First-principles data

formula; space group; theory; result
AgAuAl; Cmcm, no. 63; r²SCAN; bulk modulus 102 GPa
Y2Co(SO4)2(TeO3)2; P-1; HSE; "calculated least direct gap 4.73 eV; calculated band gap with spin-orbit coupling 4.57 eV"
Hf4MoPd3; P4/mmm, no. 123; r²SCAN; "interband ε2 (3 eV) 9.7; interband ε2 (5 eV) 13"
Ca2MgRh5B2; P4/mbm, no. 127; r²SCAN; "nearest neighbours (Rh–B) 2.17 Å; nearest neighbours (Ca–B) 2.76 Å; nearest neighbours (Mg–Rh) 2.76 Å"
HfZr2; P-62m; r²SCAN; "field gradient Vzz (Hf) 9.72 ×10²¹ V/m²; field gradient's asymmetry (Hf) 0.00; quadrupole coupling size (Hf) 792 MHz; highest NQR line (Hf) 170 MHz"
Mg2NiSn2; I4_1/amd, no. 141; r²SCAN; energy of formation -0.16 eV/atom
CaCuPuS3; Cmcm, no. 63; r²SCAN; "electron density of states mass 6.4 m_e; effective density of conduction states at 300 K 4.1e+20 per cm³; distance to the next conduction band of its spin 0.00 eV; distance to the conduction bottom of the other spin 0.66 eV; hole mass 1.2 m_e; hole density of states mass 1.6 m_e"
FrCeS2; P6_3/mmc, no. 194; r2SCAN+rVV10; hole mass (in the ab plane) 26 m_e